Calculated properties

Q: What does v2-sregTM give for V6GaNi (space group Pm-3, #200)?
A: The near-Fermi-level density of states (DOS, window half-width ≈ 0.4 eV) is 1.261 states/eV per atom, the spin polarisation near the Fermi level is 8.88 % and the largest atomic spin magnetic moment is 0.274 μB.

Task: estimate the DFT (PBEsol) result for Sr2Pt4NiSi3 (space group P-4m2, #115).
Answer: near-Fermi-level density of states (DOS, window half-width ≈ 0.4 eV) 0.675 states/eV per atom

Q: What does r2SCAN meta-GGA give for a (010) slab of HfMnO4 (space group P2/c, #13) (15.4-Å-thick slab) (remark: not the ground state)?
A: The largest atomic spin magnetic moment is 2.571 μB.

Task: estimate the TM result for a (001) slab of PtSbAs (space group P2_1/c, #14) (9.4-Å-thick slab).
Answer: near-Fermi-level density of states (DOS, window half-width ≈ 0.2 eV) 0.380 states/eV per atom

Task: estimate the optB88-vdW result for SnW3Se8 (space group P-3m1, #164) (remark: doubtful: it includes the strain energy of another functional's geometry).
Answer: E_form -0.18 eV per atom

Q: What does BEEF-vdW give for a (001) film of MoCoNi2 (about 8 Å thick ({0001} on the underlying hexagonal axes), with Pt for the outermost Co)?
A: The electron work function is 5.41 eV.

Task: estimate the HSE12 result for the (100) surface of TiTa (space group Cmmm) (6.9 Å film).
Answer: calculated band-gap energy 0.00 eV

Q: What does AM05 give for NbVO5 (space group P2_1/m, #11)?
A: The calculated largest gap near E_F is 1.931 eV and the calculated HOMO-LUMO gap is 1.931 eV.

Q: What does HSE06 hybrid DFT give for Sc5BiSe4 (space group Immm, #71)?
A: The near-Fermi-level density of states (DOS, window half-width ≈ 0.4 eV) is 0.463 states/eV per atom.

Q: What does r2SCAN+rVV10+SOC give for Ni6In2SnSb (space group P2)?
A: The near-Fermi-level density of states (DOS, window half-width ≈ 0.4 eV) is 0.591 states/eV per atom.

Q: What does rVV10 give for a sheet of In2SeS (space group Pmn21) (2 layers)?
A: The IP is 5.94 eV.

Q: What does DFT (PBEsol) give for Mg7AgSi4 (space group Cm, #8) (dopant pair: middle) (remark: doubtful: the reference from which the result counts may be unsound)?
A: The pair interaction energy (negative = attractive) is 0.660 eV.